First-principles data

Calculations on a Rb substitutional on Ba (Rb_Ba) in double perovskite Ba2MnMoO6 [Fm-3m, No. 225] (25% Rb) with HSE06 hybrid DFT yield a net μ_spin per cell of 8.999 μB and a largest on-site spin moment of 4.218 μB.